Simulation summary

Ba2 La1 O4 Sr1 in C2/m, monoclinic by AM05 -> computed bandgap energy 0.00 eV